Calculated properties

Formula; Symmetry; System; Theory; Remark; Result
an isolated pair of neutral Ne and Na atoms; -; lowest electronic state found, spin-unrestricted; scalar-relativistic r2SCAN; -; "number of unpaired electrons (nα − nβ) at r = 0.35 Å 3; number of unpaired electrons (nα − nβ) at r = 0.4 Å 3; number of unpaired electrons (nα − nβ) at r = 0.45 Å 3; number of unpaired electrons (nα − nβ) at r = 0.5 Å 3; number of unpaired electrons (nα − nβ) at r = 0.6 Å 1; number of unpaired electrons (nα − nβ) at r = 0.7 Å 1"
S at the coincidence interface of Mo(110) with β-Si3N4(0001); -; one solute atom per 1.05 nm², matched at 15:2 surface cells, rotated by 19.5°, Si3N4 strained by 3.6% and 1.5%; r2SCAN; "not checked against measurements; an idealized interface, with no sites tried inside the Si3N4; the fracture surfaces are metastable"; E_seg,FS (solute, bulk Mo substitutional site to Mo fracture surface, negative if bound) -4.70 eV
gaseous PCl2(NCO); -; name: dichloro(isocyanato)phosphine; ωB97M-V//ωB97X-D3(BJ); -; "P 3p AO contribution to the excess-electron MO (optimized anion) 69 %; Cl 3p AO contribution to the excess-electron MO (optimized anion) 16 %; C 2p AO contribution to the excess-electron MO (optimized anion) 5 %; O 2p AO contribution to the excess-electron MO (optimized anion) 5 %; root-mean-square radius of the excess electron's orbital at the optimized anion geometry 1.9 Å"
polar orthorhombic (Pca21) Hf0.5Zr0.5O2 with Sr on 3.12% of the cation sites and compensating vacancies on 1.56% of the O sites; -; Zr16Hf15SrO63 SQS (one configuration), (111) film, in-plane strain +2% biaxial, single domain, long axis labelled 1, polarization axis labelled 3 with its sense taken from the fluorite parent; r2SCAN; not checked against measurements; "elastic constant C44 79 GPa; elastic constant C55 57 GPa; elastic constant C66 95 GPa"
TMS-capped α-cristobalite SiO2(101) (2.4 OTMS/nm², 2.4 OH/nm²); -; etch step (*O)Si(CH3)3 + SF4(g) → (*O)SiF(CH3)2 + CH3(SF3)(g) (SF4 replacing CH3), cell area 1.63 nm²; transition-state theory on ωB97M-V//r2SCAN+rVV10 with a CCSD(T) cluster correction; "r2SCAN+rVV10 missed its lab check on barriers; a lower path may exist"; "log10 of the rate per vacant site in s⁻¹ for barrier crossing from the gas phase, 1 Torr and 25 °C -36.0; log10 of the rate per vacant site in s⁻¹ for barrier crossing from the gas phase, 1 Torr and 250 °C -20.3; log10 of the rate per vacant site in s⁻¹ for barrier crossing from the gas phase, 1 Torr and 600 °C -11.8; log10 of the surface reaction rate constant in s⁻¹ at 25 °C, from the adsorbed state -29.5; log10 of the surface reaction rate constant in s⁻¹ at 250 °C, from the adsorbed state -11.8; log10 of the surface reaction rate constant in s⁻¹ at 600 °C, from the adsorbed state -2.4"
4H-silicon carbide; -; Si interstitial, 4H polytype, charge -2, C1 symmetry, local vibrational mode: the highest of 4 found about its light atoms, mostly of atoms other than the defect's Si; RPBE at r2SCAN's lattice; "further local modes may be missing; may lie within the host's longitudinal optical band"; harmonic vibrational frequency 958 cm⁻¹
tungsten disilicide; I4/mmm; C11b phase, (001) equibiaxial tensile strain, relaxed along the plane normal; PBEsol; "not checked against measurements; in r2SCAN an instability sets in before the peak"; "theoretical biaxial strength at the first true-stress peak 39.0 GPa; biaxial engineering strain at peak stress 16 %"
In-Ga-O in the amorphous phase (In:Ga at. ratio 3:1); -; O atom (bonded to 4 In at 2.07 to 2.33 Å), no defects, quench #1; LAK on r2SCAN geometries; "such values missed their lab check; a learned potential made the glass"; ¹⁷O quadrupole coupling constant (C_Q) 2.14 MHz
wurtzite ZnO; P63mc; C on Zn's site, charge +2, C relaxed off the site, no free-carrier scattering, 1e20 defects/cm³, averaged over directions; PBEsol (partly with r2SCAN force constants) + T-matrix and Boltzmann transport; "the same calculation in r2SCAN missed its lab check on dopants that give free carriers; the defect's scattering is probably a little low; rough, as an atom is too loosely held to be harmonic"; lattice thermal conductivity at 300 K with defect scattering from force-constant changes only 15.3 W/mK
CH2NH2* ⟶ CHNH2* + H* at the Si-terminated (011) facet of IrSi (lattice constants b < a < c); -; -; RPBE//rev-vdW-DF2; -; energy barrier for the surface reaction from the adsorbed initial state 0.67 eV
beta-silicon nitride; P6_3/m; interstitial Ta atom, charge +2, spin 3/2, about S6 symmetry, nucleus: Si with 4 N at 1.72 to 1.79 Å, 3.47 Å from the atom with the most spin, mean of 6 alike; PBEsol on HSE06 geometries; the isotropic part lacks core polarization; "isotropic part of the ²⁹Si hyperfine tensor -9.53 MHz; anisotropic HF interaction constant b for ²⁹Si (defined by A∥ = a + 2b) -0.48 MHz"
otherwise H-covered Si(001)-2×1; -; "reaction C(CH3)3* → H* + CH2C(CH3)2(g) (β-hydride elimination; the group's β H atom goes to the Si atom that bore the alkyl) at the two atoms of one dimer (Si-C(CH3)3 and Si-H), 2.36 nm² cell"; rev-vdW-DF2//r2SCAN+rVV10; not checked against measurements; reaction energy ΔEr to the isolated products 1.26 eV
InGaZnO4 in the R3m structure with 25% Ta occupancy of the Zn positions (dopant density 3.1×10²¹ cm⁻³); -; Ga/Zn layer-ordered crystal, periodic neutral dopants on Cs sites, pristine r2SCAN cell, no SOC; HSE06 on r2SCAN geometries; "not checked against measurements; another form is close in energy, and other methods may prefer it; the valence band edge is ill-defined"; "mean energy of the second-lowest majority-spin Ta d level in the conduction band (above the valence band edge) 5.47 eV; bottom of the second-lowest majority-spin Ta d level in the conduction band (above the valence band edge) 5.22 eV; top of the second-lowest majority-spin Ta d level in the conduction band (above the valence band edge) 5.66 eV; filling of the second-lowest majority-spin Ta d level in the conduction band 0.0 %; share on Ta of the second-lowest majority-spin Ta d level in the conduction band 51 %"
reaction CH3C(C)OH* → CH3C(C)O* + H* on Ru/Si-terminated CsCl-type RuSi(110); -; -; RPBE//rev-vdW-DF2; -; energy barrier for the surface reaction from the adsorbed initial state 0.58 eV
MnP-type nickel monosilicide; -; interstitial F atom, ground-state configuration along the migration path; RPBE; "a rival form or path lies close; not checked against measurements"; defect relaxation volume 17.2 Å3
amorphous InGaZnO4 of low density (5.24 g/cm³); -; "O atom (bonded to 2 Ga and 1 Zn; 2.35 Å from the defect) at an O vacancy holding two H (charge +2; as one H on metal and a hydroxyl; the missing O was bonded to 2 In and 1 Ga; nearest metals Ga at 1.8 Å, In at 2.3 Å, In at 2.4 Å, Ga at 3.2 Å and In at 3.4 Å)"; r2SCAN; "such values missed their lab check; a learned potential made the glass"; "¹⁷O quadrupole coupling constant (C_Q) 5.08 MHz; electric field gradient asymmetry parameter 0.70"
F + Cu system (two neutral atoms in free space); -; lowest electronic state found, interaction energy divided by the bare nuclear Coulomb repulsion; scalar-relativistic r2SCAN; not checked against measurements; "screening function at an interatomic distance of 1 Å 0.00776; screening function at an interatomic distance of 1.1 Å 0.00428; screening function at an interatomic distance of 1.2 Å 0.00190; screening function at an interatomic distance of 1.3 Å 0.000306; screening function at an interatomic distance of 1.4 Å -0.000721; screening function at an interatomic distance of 1.5 Å -0.00136"
D022 Al3Nb(112) / 4 atomic planes of hcp Ru(0001) / D022 Al3Nb(112) junction; -; bottom-up layer order, 3:13:3 surface meshes in the common cell, largest strain 2.7%, in-plane misorientation of close-packed rows 19° between layers 1 and 2 and 19° between layers 2 and 3, crystal axes of the two leads aligned; PBEsol; "the same calculation in r2SCAN missed its lab check; an idealized interface"; Wad of the Ru/upper Al3Nb interface 4.24 J/m²
gaseous IrO2(OH); -; name: hydroxodioxoiridium; r2SCAN-D4//ωB97X-D3(BJ); "not checked against measurements; the double hybrid and the other functionals disagree"; "vertical ionization potential 10.36 eV; adiabatic ionisation potential (AIP) 10.00 eV"
wurtzite aluminum nitride; -; vacant N site neighboring a B dopant on an Al site, most stable geometry for each charge state; DD-r2SCAN; not checked against measurements; "lowest principal value of the force dipole tensor at defect charge q = +1, Fermi level at the top of the valence band (positive when it dilates the crystal) -20.0 eV; median eigenvalue of Pij for q = +1 and EF = Ev (positive = lattice expansion) -13.1 eV; maximum eigenvalue of the elastic dipole tensor Pij for q = +1 and EF = E_VBM (positive = expansive) -1.9 eV"
InAl7N8; Cm; Fe on Al's site, an ordered alloy, on the 2a site with 4 N neighbours at a mean 1.91 Å, with the pure elements as reservoirs; r2SCAN with HSE06 band edges; not checked against measurements; "defect formation enthalpy with the Fermi energy at midgap 3.43 eV; most stable charge state with the Fermi level at midgap 0.00 e"
amorphous Hf0.5Zr0.5O2 on an amorphous SiO2 substrate; -; mean line of the regular O atoms inside the amorphous SiO2 in a stack; PBEsol ΔSCF on HSE06 geometries; "one small model of the interface; includes this model's interface dipole"; O 1s core level to amorphous Hf0.5Zr0.5O2 VBM energy separation (calibrated to one measured peak) 530.36 eV
Mg3In; R-3m; r2SCAN structure; r2SCAN + Boltzmann transport with a constant mean free path; "this method missed its lab check; the bands' parts of the mean Hall coefficient nearly cancel, so unequal scattering could change even its sign"; "ordinary Hall coefficient R0 at 295 K in a weak field parallel to a (negative for electron-like carriers) 1.46 ×10⁻¹⁰ m³/C; 295 K low-field ordinary Hall coefficient (B along c, electrons negative, holes positive) -2.05 ×10⁻¹⁰ m³/C; orientationally averaged weak-field ordinary Hall coefficient at 295 K 0.287 ×10⁻¹⁰ m³/C"
gas-phase dissociative electron attachment e⁻ + MoO2(OiPr) → MoO2 + OiPr⁻; -; -; B2GP-PLYP-D3(BJ)//ωB97X-D3(BJ); not checked against measurements; thermochemical threshold Eth(0 K) 2.93 eV